Calculated properties

aqueous-phase hydrolysis of the Si-C linkage by H3O⁺ in the Si(CH3)2(OH)-CH3 cluster representing a low-κ organosilicate dielectric, 3 extra explicit H2O, [etchant] = 1 M, dissociative mechanism; ωB97M-V/C-PCM//B3LYP-D4 (remark: this method missed its lab check; probably too high, as the hydronium must stay beside the bond); largest free energy barrier at 25 °C measured from the reactants or any preceding minimum: 159.0 kJ mol⁻¹; log10 k (Eyring, per bond, k in s⁻¹, 25 °C, 1 M etchant): -15.1
H3O⁺-mediated Si–O bond hydrolysis in Si(OSiH3)2(OCH3)–OSiH3 (SiO2 cluster model) in aqueous solution, with 3 extra explicit water molecules and 1 M etchant, via an associative route other than the lowest route identified; PBE0-D3(BJ)/SMD//B3LYP-D4 (remark: this method missed its lab check; probably too high, as the hydronium must stay beside the bond); largest free energy barrier at 25 °C measured from the reactants or any preceding minimum: 99.2 kJ mol⁻¹
Si–N bond cleavage by F⁻ in the silicon nitride cluster model Si(NHSiH3)3-NH2 in aqueous solution, 3 extra explicit H2O, [etchant] = 1 M, associative pathway; ωB97M-V/SMD//B3LYP-D4 (remark: this method missed its lab check; ωB97M-V's Si-N barriers are far below those from measured etch rates); largest free energy barrier at 25 °C measured from the reactants or any preceding minimum: 59.9 kJ mol⁻¹; log10 k (Eyring, per bond, k in s⁻¹, 25 °C, 1 M etchant): 2.3; decimal logarithm of the second-order Eyring rate coefficient per bond in dm³ mol⁻¹ s⁻¹ at 25 °C and infinite dilution: 2.3
oxidative attack of H2O2 on the Ge–Si bond of the Ge(GeH3)(SiH3)(OH)–SiH3 cluster model of SiGe in water, 3 additional explicit water molecules, 1 M etchant, stepwise oxidation; LC-ωPBE-D3(BJ)/SMD//B3LYP-D4 (remark: this method missed its lab check; ωB97M-V's barriers for Ge and SiGe are far above those from measured etch rates); largest free energy barrier at 25 °C measured from the reactants or any preceding minimum: 115.6 kJ mol⁻¹; log10 k (Eyring, per bond, k in s⁻¹, 25 °C, 1 M etchant): -7.5
the aqueous cleavage of the Si-O bond of Si(CH3)(OH)2-OSiH3 (a cluster model of a low-k organosilicate) by water (helped by NH4⁺), 3 further explicit waters, etchant at 1 mol/L, an alternative to the lowest path found, associative path; ωB97M-V/SMD//B3LYP-D4 (remark: this method missed its lab check); largest free energy barrier at 25 °C measured from the reactants or any preceding minimum: 123.0 kJ mol⁻¹
oxidation of the Ge-Si bond in the SiGe cluster model GeHF2-SiH3 by aqueous peracetic acid, 3 extra explicit H2O, [etchant] = 1 M, multistep oxidation, not the lowest path found; r²SCAN-D4/SMD//B3LYP-D4 (remark: this method missed its lab check; ωB97M-V's barriers for Ge and SiGe are far above those from measured etch rates); largest free energy barrier at 25 °C measured from the reactants or any preceding minimum: 72.5 kJ mol⁻¹
cleavage of the Si–Br bond in Si(SiH3)3–Br (a cluster model of halogen-etched silicon) by HF in aqueous solution, 2 extra explicit H2O, [etchant] = 1 M, associative pathway; ωB97M-V/SMD//B3LYP-D4 (remark: this method missed its lab check); largest free energy barrier at 25 °C measured from the reactants or any preceding minimum: 43.7 kJ mol⁻¹; log10 k (Eyring, per bond, k in s⁻¹, 25 °C, 1 M etchant): 5.1; decimal logarithm of the second-order Eyring rate coefficient per bond in dm³ mol⁻¹ s⁻¹ at 25 °C and infinite dilution: 5.1
Ti–O bond-breaking reaction of the TiO2 model cluster Ti(OH)3-OTi(OH)3 with HO2⁻ (O–O bond retained) in water, 1 M etchant, 3 more waters treated explicitly, bond from the metal to the incoming group forms first; PBE0-D3(BJ)/SMD//B3LYP-D4 (remark: this method missed its lab check; the metal has fewer neighbors than in many solids, so may react far more easily than its film; the metal may hold too few waters; ωB97M-V's barriers on metals are below measured ones; forms with a further bridge, which can be much lower, were left out); largest free energy barrier at 25 °C measured from the reactants or any preceding minimum: 52.3 kJ mol⁻¹; log10 k (Eyring, per bond, k in s⁻¹, 25 °C, 1 M etchant): 3.6
the aqueous cleavage of the Ge-O bond of GeCl2(OH)-OGeH3 (a cluster model of GeO2) by HF2⁻, 3 further explicit waters, etchant at 1 mol/L, a second alternative to the lowest path found, associative path; PBE0-D3(BJ)/SMD//B3LYP-D4 (remark: this method missed its lab check); largest free energy barrier at 25 °C measured from the reactants or any preceding minimum: 40.3 kJ mol⁻¹
the aqueous oxidation of the Si-Si bond of SiH3-SiH3 (a cluster model of silicon) by H2O2 with F⁻, 3 further explicit waters, etchant at 1 mol/L, its parts already together, multistep oxidation; ωB97M-V/SMD//B3LYP-D4 (remark: this method missed its lab check); largest free energy barrier at 25 °C measured from the reactants or any preceding minimum: 101.5 kJ mol⁻¹; log10 of the per-bond transition state theory rate in s⁻¹ at 25 °C with 1 M preformed etchant complex: -5.0
oxidative attack of H2O2 on the Si–Ge bond of the SiF3–GeH3 cluster model of SiGe in water, 3 additional explicit water molecules, 1 M etchant, stepwise oxidation; PBE0-D3(BJ)/SMD//B3LYP-D4 (remark: this method missed its lab check; ωB97M-V's barriers for Ge and SiGe are far above those from measured etch rates); largest free energy barrier at 25 °C measured from the reactants or any preceding minimum: 46.5 kJ mol⁻¹; log10 k (Eyring, per bond, k in s⁻¹, 25 °C, 1 M etchant): 4.7
Si(OH)3-N(SiH3)2 + H2O reaction in aqueous solution (H2PO4⁻-assisted Si–N cleavage, silicon nitride cluster model), 3 extra explicit H2O, [etchant] = 1 M, associative pathway; ωB97M-V/SMD//B3LYP-D4 (remark: this method missed its lab check; ωB97M-V's Si-N barriers are far below those from measured etch rates); largest free energy barrier at 25 °C measured from the reactants or any preceding minimum: 82.3 kJ mol⁻¹; log10 k (Eyring, per bond, k in s⁻¹, 25 °C, 1 M etchant): -1.6; decimal logarithm of the second-order Eyring rate coefficient per bond in dm³ mol⁻¹ s⁻¹ at 25 °C and infinite dilution: -1.6
aqueous-phase peroxyacetic acid oxidation of the Ge-H bond in a Ge(SiH3)F2-H cluster representing SiGe, 3 additional explicit water molecules, 1 M etchant, stepwise oxidation; ωB97M-V/C-PCM//B3LYP-D4 (remark: this method missed its lab check; probably too high, as this functional overestimates saddles with a long O-O bond; ωB97M-V's barriers for Ge and SiGe are far above those from measured etch rates); largest free energy barrier at 25 °C measured from the reactants or any preceding minimum: 137.3 kJ mol⁻¹; log10 k (Eyring, per bond, k in s⁻¹, 25 °C, 1 M etchant): -11.3
the aqueous cleavage of the Si-N bond of SiF3-N(SiH3)2 (a cluster model of silicon nitride) by HCl, 3 further explicit waters, etchant at 1 mol/L, its parts already together, associative path; LC-ωPBE-D3(BJ)/SMD//B3LYP-D4 (remark: this method missed its lab check; ωB97M-V's Si-N barriers are far below those from measured etch rates); largest free energy barrier at 25 °C measured from the reactants or any preceding minimum: 48.9 kJ mol⁻¹; log10 of the per-bond transition state theory rate in s⁻¹ at 25 °C with 1 M preformed etchant complex: 4.2
aqueous cleavage of the Si-H bond of Si(OSiH3)3-H (a cluster model of silicon's native oxide) by HF with acetic acid, 3 more waters included explicitly, 1 mol dm⁻³ etchant with its components already associated, proceeds associatively; ωB97M-V/C-PCM//B3LYP-D4 (remark: this method missed its lab check); largest free energy barrier at 25 °C measured from the reactants or any preceding minimum: 94.1 kJ mol⁻¹; log10 of the per-bond transition state theory rate in s⁻¹ at 25 °C with 1 M preformed etchant complex: -3.7
the aqueous cleavage of the Si-N bond of Si(OH)2F-NHSiH3 (a cluster model of silicon nitride) by water, 3 further explicit waters, in pure water, associative path; ωB97M-V/C-PCM//B3LYP-D4 (remark: this method missed its lab check; ωB97M-V's Si-N barriers are far below those from measured etch rates); largest free energy barrier at 25 °C measured from the reactants or any preceding minimum: 65.4 kJ mol⁻¹; common logarithm of the transition-state theory (TST) rate per bond per second in pure water at 25 °C: 1.3